Computed values

According to r²SCAN, a monoclinic MgLu2TiO6(010) slab [P21/c, #14] (11.1 Å film) has an electron affinity of 2.9 eV.
At the HSE level, a rhombohedral MgCoO3(0001) slab [R-3, #148] (9.0 Å film) shows an electron affinity of 6.8 eV.
At the LDA level, the (100) surface of ScBiO3 [Pnma] (8.8 Å film) shows an electron affinity of 3.8 eV.
According to HISS, the (110) surface of GeSi2 [I41/amd] (6.9 Å film, hydrogen-capped) has an electron affinity of 3.2 eV.
According to HSE, a free-standing 2D crystal of vanadium diselenide has an electron affinity of 5.0 eV.
According to HISS, a rhombohedral ScCuOS(11-20) slab [R-3m, #166] (9.0 Å film) has an electron affinity of 3.3 eV.
According to HSE03, a monoclinic In2GaP2As(010) slab [Cm, #8] (10.2 Å film) has an electron affinity of 4.0 eV.
According to r²SCAN, a tetragonal In2GaP2Sb(100) slab [I-4m2, #119] (6.3 Å film) has an electron affinity of 4.7 eV.